Computed values

Task: estimate the one-shot HSE06 on r²SCAN+rVV10 orbitals and geometries result for an unsupported (101) nanosheet comprising 6 cationic layers of t-Hf0.5Zr0.5O2 (P42/nmc) (indexed on a 3.6 × 3.6 × 5.2 Å cell, Hf and Zr in alternate planes, bare, doped with 2 Lu for Hf and 1 O vacancy per 45 Å² cell, dopants in the second cation layer) (remark: not checked against measurements; the k-mesh can miss a band edge; 4f levels left out).
Answer: IP (surface near the dopants) 6.85 eV, VBM depth below the far-side vacuum level 7.89 eV, χ (dopant-side surface) 1.49 eV, electron affinity (EA) at the face farther from the dopants 2.53 eV and theoretical band gap (counting any surface states) 5.36 eV

Q: What does r²SCAN (VASP) give for Cu replacing Al at the coherent twin interface with (111) twin plane in scandium trialuminide [Pm-3m] (a mirror twin)?
A: The relaxation volume far from the fault is -3.8 Å3.

Task: estimate the r²SCAN molecular dynamics result for one impact of a neutral 50 eV Ar atom on Si(100)-(2×1), with one Br on each dimer atom (incident along the normal, on a line that passes 0.93 Å from Br 2.1 Å above the top and 0.70 Å from Si at the top, slab at 0 K) (remark: one trajectory, not a mean).
Answer: E_kin of the remaining atoms at the final time step (552 fs) 10.09 eV, net potential energy gained by the end of the 552 fs simulation 15.09 eV and final energy loss to the surrounding solid through damping after 552 fs 17.21 eV

Task: estimate the DD-RSH-CAM result for a Ca substitutional on Nb in trigonal lithium metaniobate (remark: this charge state isn't settled).
Answer: nearest-neighbour distance d_NN of Ca (neighbour: O), charge +3 2.18 Å, displacement of Ca from the lattice site in charge state +3 0.25 Å, nearest-neighbour distance d_NN of Ca (neighbour: O), charge +1 2.20 Å, displacement of Ca from the lattice site in charge state +1 0.17 Å, nearest-neighbour distance d_NN of Ca (neighbour: O), charge -3 2.20 Å and displacement of Ca from the lattice site in charge state -3 0.05 Å